With r2SCAN+rVV10 on r2SCAN geometries, we obtain for decohesion at a (10-10) layer of antimony atoms substituting for nitrogen in AlN [P6_3mc] (WZ phase, Sb coverage of the plane 1.62 nm⁻² = 1 per 4 primitive surface cells, cell charge q = 0, interlayer distance at the cut 1.79 Å, both surfaces Al–N terminated) (remark: not checked against measurements; may depend on the slab's thickness) an E_seg per Sb atom (bulk → relaxed cleavage surface, negative values weaken cohesion) of -6.82 eV, a relative change in relaxed work of separation with respect to the pure crystal of -33.7 % and a relaxed W_sep (total for the two surfaces) of 3.47 J/m^2.